Calculated properties

PET-OMat-S (machine-learned potential) run on ordered PtPdGe0.5Si1.5 in Pm, under 20 GPa pressure finished: mean atomic volume = 14 Å3/atom
DFT (LDA) run on I4Zr in P2/c, under 6 GPa pressure finished: mean atomic volume = 31 Å3/atom
PW91 run on AsBrCuGa in I2_12_12_1, -1.5% axial strain in the [100] direction finished: mean atomic volume = 25 Å3/atom
PET-OMat-S (machine-learned potential) run on AgCuNiSn in Pmm2 finished: mean atomic volume = 15 Å3/atom